| compound | space group | case | method | remark | result |
|---|---|---|---|---|---|
| Ba2ScTaO6 | P4/mmm | - | TPSS | doubtful | hole mass (harmonic mean over directions) 1.614 m_e |
| CdPbSeTe | R3m, No. 160 | -1.5% biaxial strain in the (0001) plane, other dimensions held | GGA-PBE | - | energy relative to the unstrained cell 4.874 meV/atom; mean in-plane stress, positive in tension -1.741 GPa |